We ran HSE06 on a neutral Co antisite on the Fe site (Co_Fe) in Fe2Co3 [I4/mmm] (25-atom cell, Fe-rich) (remark: doubtful: it includes the strain energy of another functional's geometry) and found that its formation energy is 1.1 eV. We ran MACE-MPA-0+D3(BJ) (machine-learned potential) on a neutral Si antisite on the Zn site (Si_Zn) (4-fold site) in MgZn3Si2O8 [Imm2] (28-atom cell, from the pure elements) and found that its formation energy is 1.3 eV.